Within optB86b-vdW on r²SCAN geometries, Cr diffusing by the vacancy mechanism in tetragonal MoSi₂ (space group #139) (substituting for Mo, as a complex with a vacant Mo site) (remark: not checked against measurements; an upper bound; activation energies built on it missed their lab check) is found to have a migration barrier (within the (001) plane) of 5.92 eV, a upper bound on the migration barrier (in all three dimensions) of 7.78 eV and a top of the highest hop in which the guest moves (above the lowest guest-vacancy pair) of 5.28 eV.
an interstitial Cr solute atom in hydrogen-containing amorphous silicon nitride (SiN:H, 20% H) (defect charge +2, E_F at mid-gap, mean over cells (lowest-energy site in each)) was studied in PBEsol on r²SCAN geometries (remark: not checked against measurements; the glass is a bond-switching model; the guest binds to a flaw of the glass in some cells), where its solution energy (against bulk Cr) equals 2.66 eV and its solution energy (against a free Cr atom) equals -2.09 eV.
polar orthorhombic (Pca21) HfO2 with Ba on 6.25% of the cation sites and compensating vacancies on 3.12% of the O sites ((111) film at 0% biaxial strain, one quasi-random Hf30Ba2O62 cell, single domain, axis 1 the long one and 3 along the polarization as counted from fluorite) was studied in LDA (remark: not checked against measurements), where its piezoelectric constant e33 equals -1.64 C/m², its piezoelectric constant e31 equals -1.26 C/m², its piezoelectric constant e32 equals -1.73 C/m², its piezoelectric constant e15 equals -0.21 C/m² and its piezoelectric constant e24 equals 0.49 C/m².
Within harmonic transition-state theory on rev-vdW-DF2, the reaction Al(C2H5)(acac)* → Al(acac)* + C2H5* on Al/Ru-terminated RuAl(110) (acac: acetylacetonate) (remark: this method missed its lab check on barriers) is found to have a log10 of the forward rate constant in s⁻¹ (200 °C) of 8.5, a log10 of the forward rate constant in s⁻¹ (300 °C) of 9.7, a log10 of the forward rate constant in s⁻¹ (400 °C) of 10.4 and a log10 of the backward rate constant in s⁻¹ (300 °C, per site at unit coverages) of 10.6.
Within G0W0@ωB97X-D3(BJ)//ωB97X-D3(BJ), gaseous Hf(MeCp)(NMe2)3 (name: tris(dimethylamido)(methylcyclopentadienyl)hafnium) (remark: not checked against measurements) is found to have a binding energy of occupied level 7 (counted from the highest, with levels of like energy grouped) of 12.8 eV, a binding energy of occupied level 8 (counted from the highest, with levels of like energy grouped) of 13.1 eV, a binding energy of occupied level 9 (counted from the highest, with levels of like energy grouped) of 13.4 eV, a binding energy of occupied level 10 (counted from the highest, with levels of like energy grouped) of 13.5 eV, a binding energy of occupied level 11 (counted from the highest, with levels of like energy grouped) of 14.5 eV and a binding energy of occupied level 12 (counted from the highest, with levels of like energy grouped) of 14.6 eV.
Ca replacing Hf paired with C replacing O (CaHf–CO) in m-HfO₂ (lowest-energy structure taken separately for each charge) was studied in HSE06 (remark: the supercell may bias an open shell's anisotropy; not checked against measurements), where its lowest principal value of the elastic dipole (positive if it expands the crystal) (charge -1, Fermi level at the valence band top) equals 5.7 eV, its middle principal value of the elastic dipole (positive if it expands the crystal) (charge -1, Fermi level at the valence band top) equals 14.8 eV and its highest principal value of the elastic dipole (positive if it expands the crystal) (charge -1, Fermi level at the valence band top) equals 23.2 eV.
thermal ALD TiSi₂ from Ti(CH₃)Cl₃ + SiH₄ (in that order) on Si/Ti-terminated C54-TiSi₂(131), a < b < c convention (doses: 10 Pa for 2 s then 100 Pa for 10 s, with 5 s purges) was studied in a mean-field microkinetic model on r²SCAN+rVV10//rev-vdW-DF2 (worse than guessing on published processes) (remark: this model missed its lab check; growth from the precursor alone may be false; the model has no sink for the precursor's carbon, so any that stays limits growth; saturation is unsure, as dense layers rebuild the surface; no growth of TiSi2, with solid SiC favoured; that may be false, as this functional puts deposition too far uphill), where its net Si growth per cycle (100 °C) equals 0.00 atoms/nm² and its net Ti growth per cycle (100 °C) equals 0.00 atoms/nm².
the clean Ta(110) surface after uptake of 19.6 Cl atoms/nm² (surface area of 0.92 nm² per cell) was studied in r²SCAN+rVV10 (remark: a rebuilt layer, which a real surface needn't reach), where its mean Bader charge (added Cl bonded to 1 Ta) equals -0.50 e and its mean Cl-Ta bond length (added Cl bonded to 1 Ta) equals 2.277 Å.
The etch step CH3F(g) → CH3 (on 3 Ni) + F (on 3 Ni) (CH3F breaking its C-F bond) on bare Ni(111) (0.83 nm² cell) was studied in transition-state theory on rev-vdW-DF2//r²SCAN+rVV10 (remark: not checked against measurements), where its log10 of the rate of crossing the barrier in s⁻¹ (from the gas at 1 Torr, per free site, 25 °C) equals -12.7, its log10 of the rate of crossing the barrier in s⁻¹ (from the gas at 1 Torr, per free site, 250 °C) equals -5.6, its log10 of the rate of crossing the barrier in s⁻¹ (from the gas at 1 Torr, per free site, 600 °C) equals -1.5, its log10 of the rate constant of crossing the barrier in s⁻¹ (from the adsorbed state, 25 °C) equals -4.9 and its log10 of the rate constant of crossing the barrier in s⁻¹ (from the adsorbed state, 250 °C) equals 3.0.
Within PBEsol on HSE06 geometries, interstitial H (charge +1; 1.3 Å into the GaN from the interface at the Ga face (0001) of GaN; nearest its centre are H at 0.0 Å, N at 1.0 Å and Ga at 2.1 Å) in a stack of Al2O3 on GaN(0001) (remark: atoms' shifts narrowly missed their lab check; one small model of the interface; the glass has partly ordered) is found to have an initial-state O 1s binding-energy shift caused by the defect (one atom 2.6 Å from the defect's centre) of 0.74 eV, an initial-state N 1s binding-energy shift caused by the defect (one atom 2.7 Å from the defect's centre) of 0.49 eV, an initial-state N 1s binding-energy shift caused by the defect (one atom 3.0 Å from the defect's centre) of 0.35 eV, an initial-state Ga 2p binding-energy shift caused by the defect (one atom 3.3 Å from the defect's centre, the lower in value of 2 sorts there) of 0.32 eV, an initial-state Ga 2p binding-energy shift caused by the defect (one atom 3.3 Å from the defect's centre, the higher in value of 2 sorts there) of 0.38 eV and an initial-state N 1s binding-energy shift caused by the defect (one atom 3.3 Å from the defect's centre) of 0.33 eV.
Random substitution of iridium by sulfur in cubic Ir (space group #225) (c = 2.9/100 per lattice site) was studied in PBEsol (remark: not fully relaxed), where its root-mean-square displacement of the atoms from their lattice sites equals 0.10 Å and its largest principal strain against the perfect crystal at equal volume (in any cell, uncertain by up to 2 points) equals 0.1 %.
Within HSE06, diffusion of the pair of substitutional As and a vacancy on Si sites along the Σ19 (331)[1-10] symmetric tilt grain boundary in diamond-cubic Si (charge 0) (remark: not checked against measurements) is found to have a segregation energy from the same defect in bulk Si (negative if bound) of -1.08 eV.
Within binary-encounter-Bethe (BEB) theory on G0W0 levels//ωB97X-D3(BJ), gaseous HfCp2(OMe) (name: bis(cyclopentadienyl)(methoxo)hafnium) (remark: not checked against measurements) is found to have a total electron-impact ionization cross section at 50 eV of 33.7 Å², a total electron-impact ionization cross section at 70 eV of 35.2 Å², a total electron-impact ionization cross section at 100 eV of 33.9 Å², a total electron-impact ionization cross section at 200 eV of 26.6 Å², a total electron-impact ionization cross section at 500 eV of 15.5 Å² and a total electron-impact ionization cross section at 1000 eV of 9.37 Å².
Within HSE06 ΔSCF, an As atom (bonded to 2 Ga at 2.39 to 2.48 Å and 1 Al at 2.56 Å; 4.8 Å from the defect's centre; 0.7 Å into the GaAs from the interface) at an As dangling bond (backed by two Ga and one Al) (charge -1; 0.7 Å into the GaAs from the interface) in a stack of Al2O3 on As-terminated GaAs(001) (remark: atoms' shifts narrowly missed their lab check; one small model of the interface) is found to have a core-level As 3d binding-energy shift (relative to the same atom without the defect) of -0.21 eV.
Within r²SCAN+rVV10//rev-vdW-DF2, the surface reaction MoOCl₄_ad → MoOCl₃_ad + Cl_ad on Si-terminated Mo₃Si(110) in the presence of 14.8 coadsorbed O per nm² (in-plane cell area 1.35 nm²) (remark: the same calculation in rev-vdW-DF2 missed its lab check on clean surfaces' barriers; the layer has a lower arrangement that the search missed; the surface itself rearranges; the layer rearranges into a higher form than its reference, and a lower one may exist; it binds differently on the clean surface) is found to have an energy of the transition state less that on the clean surface, both relative to the gas of 3.02 eV.
Within r²SCAN+rVV10, polar orthorhombic (Pca21) ZrO2 with La on 12.5% of the cation sites and compensating vacancies on 3.12% of the O sites (clamped to the polar phase's (001) plane at -2% biaxial strain, in its own lowest orientation, one quasi-random Zr28La4O62 cell) (remark: the best-oriented polar phase is strongly distorted) is found to have an effective coordination number of La of 7.3, a mean bond length of La of 2.420 Å, an effective coordination number of Zr of 6.5, a mean bond length of Zr of 2.135 Å, an effective coordination number of O of 3.3 and a mean bond length of O of 2.150 Å.
Sc replacing Al (ScAl) in sapphire (Al₂O₃) (charge-neutral) was studied in HSE06 (partly with r²SCAN force constants) + T-matrix (remark: not checked against measurements), where its lowest resonant phonon-scattering frequency (sharp or broad, from the scattering phase shifts) equals 7.3 THz.
A C atom (in C4H12NO3Si; bonded to 3 H and Si) of the adsorbed product of the step O-SiMe2(NMe2)* + O3 → O-SiMe(NMe2)(OOOMe)* (earlier: SiMe2(NMe2)2 binds at O-H and loses NMe2 as HNMe2) on α-cristobalite SiO2(101) with 4.9 single silanols per nm² (coverage 0.61 per nm²) was studied in r²SCAN on r²SCAN+rVV10 geometries (remark: the product may have lower forms), where its Bader charge of C (ground state) equals -0.79 e, its Bader charge of C (with the core hole, counting its charge) equals -1.43 e and its adsorbate's gain of Bader electrons with the core hole (which overstates the charge transfer) equals 0.08.
An ordered monolayer of C6H6O (R-OH → RO* + ½ H2, R = phenyl) on pristine Ag(111) (3.47 molecules/nm², 1 per cell) was studied in r²SCAN+rVV10 on rev-vdW-DF2 geometries (remark: this kind of calculation missed its lab check; such changes were mostly too negative), where its change in work function on coating equals 0.03 eV.
A C atom (in C4H12N2Si; bonded to 3 H and N; one of 3 alike) of the adsorbed product of the step N-SiH(NMe2)2* + H → N-SiH(NMe2)(NMeCH2)* + H2 (earlier: SiH(NMe2)3 binds at N-H and loses NMe2 as HNMe2) on (0001)-oriented β-Si₃N₄ with surface concentrations of 6.0 × 10¹⁴ NH₂/cm² and 6.0 × 10¹⁴ NH/cm² (surface coverage 0.67 nm⁻²) was studied in HSE06 ΔSCF on r²SCAN+rVV10 geometries (remark: not checked against measurements; the product may have lower forms), where its core-level C 1s binding-energy shift (relative to C bonded to 3 H and N in gaseous SiH(NMe2)3) equals -1.01 eV.
Within LDA, HfO₂:Y (Pca2₁, Y on 12.5% of cation sites, 3.12% of O sites vacant for charge balance), dopants filling adjacent (010) cation planes in turn (zero stress, Hf₂₈Y₄O₆₂ supercell, single domain, axis 1 ∥ long axis, axis 3 ∥ P (fluorite reference)) (remark: not checked against measurements) is found to have a piezoelectric constant e33 of -1.07 C/m², a piezoelectric constant e31 of -0.66 C/m², a piezoelectric constant e32 of -1.19 C/m², a piezoelectric constant e15 of 0.11 C/m² and a piezoelectric constant e24 of 0.61 C/m².
Within r²SCAN on HSE06 geometries, Au replacing Al (AuAl) in w-AlN (charge +1, spin 3/2, about C3v symmetry, nucleus: N with 4 Al at 1.89 to 1.93 Å, 3.07 Å from the atom with the most spin) (remark: in a test radical the isotropic part was over 25% off the all-electron value) is found to have an isotropic ¹⁴N hyperfine coupling a of 1.63 MHz and an axial ¹⁴N hyperfine coupling b (A∥ = a + 2b) of 0.48 MHz.
Within RPBE//r²SCAN+rVV10, the etch step *OH + *OH → *O + H2O(g) (H2O forming from OH and a neighbouring OH; once the site has reacted with 2 HBr) on (110)-oriented IrO₂ with a clean surface (surface area of 1.20 nm² per cell) (remark: not checked against measurements; a better way to the gas may need less; a structure isn't fully relaxed; its electronic state is in doubt; the initial surface may have a lower form) is found to have an overall barrier (largest rise from any state to a later one, desorption included) of 2.54 eV.
Within r²SCAN-D4//ωB97X-D3(BJ), gaseous CoCp(CO)(thf) (name: carbonyl(cyclopentadienyl)(tetrahydrofuran)cobalt) (remark: the singlet is spin-contaminated, so the true gap may differ much; a ground state's spin is unsure) is found to have an electronic energy of the singlet relative to the triplet of 0.10 eV.